{"compound": "AgAu3Sn4Sb4", "space_group": "P-43m", "method": "LDA", "remark": "doubtful: it includes the strain energy of another functional's geometry", "E_mix (ref. AgSnSb and AuSnSb, both F-43m) [meV/atom]": 0.811}
{"compound": "tetragonal AgAuSn2Sb2", "space_group": "P-4m2", "method": "HISS", "E_mix (ref. AgSnSb and AuSnSb, both F-43m) [meV/atom]": -2.855}